Simulation summary

According to HSE06, Tc on Hf's site in monoclinic HfO2 [P21/c] (charge +1, spin 1, about C1 symmetry, nucleus: O with 1 Tc at 2.08 Å and 3 Hf at 2.19 to 2.29 Å, 2.08 Å from the atom with the most spin) has a smallest-magnitude principal value of the ¹⁷O hyperfine tensor of -2.64 MHz, an intermediate-magnitude principal value of the ¹⁷O hyperfine tensor of 4.48 MHz, a ¹⁷O principal hyperfine coupling constant (largest in magnitude) of -7.91 MHz and a core correction A_1c to the ¹⁷O Fermi-contact hyperfine coupling of 2.20 MHz.